| crystal | symmetry | case | theory | remark | result |
|---|---|---|---|---|---|
| Sc2Hf2N3 | P-1, triclinic | C_i^0, 28-atom cell, from the pure elements | BLYP | doubtful: it includes the strain energy of another functional's geometry | E_form -2.2 eV |
| gamma′-Pt3Al | - | (311) face, 7.0 Å film | LDA | - | workfunction 5.4 eV |
| Hf3GeN2 | P6_3/mmc, hexagonal | Hf_i^0, 48-atom cell, from the pure elements | GGA-PBEsol | doubtful | E_form 3.0 eV |
| ZrVN2 | P3m1, trigonal | - | r²SCAN | - | near-Fermi-level density of states (DOS, window half-width ≈ 0.4 eV) 0.576 states/eV per atom |
| BaCaTe2 | P4/mmm, tetragonal | - | GLLB-SC | - | computed bandgap energy 3.1 eV |
| MnFe5Pd3Ni3 | Cm | neutral Ni vacancy (site 3 of 3), 36-atom cell | vdW-DF2 | - | near-Fermi-level density of states (DOS, window half-width ≈ 0.4 eV) 0.947 states/eV per atom; electron spin polarization in an energy window around EF -23.61 %; total spin magnetic moment of the cell 57.53 μB; maximum site-projected spin moment 3.366 μB |
| Cs2ThI6 | - | (111) slab, about 14 Å thick (on the ordered crystal's own axes), with Br for the outermost I | TASK | - | conduction band minimum below the vacuum level 1.9 eV |
| NbVMo2 | Fm-3m, cubic | Mo_Nb^0, 32-atom cell | HISS | - | near-Fermi-level density of states (DOS, window half-width ≈ 0.4 eV) 0.555 states/eV per atom |
| Fr2TlTaO4 | Imm2, orthorhombic | Tl_Ta^0, 32-atom cell, from the pure elements | r²SCAN | - | E_form 12.0 eV |
| BaCu2O2 | I4_1/amd, tetragonal | - | r2SCAN+rVV10 | - | computed widest DOS gap near the Fermi level EF 1.558 eV; computed HOMO-LUMO gap 1.558 eV |
| SrCaAgBi | F-43m, cubic | - | r²SCAN | - | unit-cell parameter a 7.842 Å |
| ScPt6Al | P4/mmm | Ga substituting for Pt (next to 4 Al and 8 Pt), 1 in 24 | HSE | - | ΔE_sub -1.3 eV |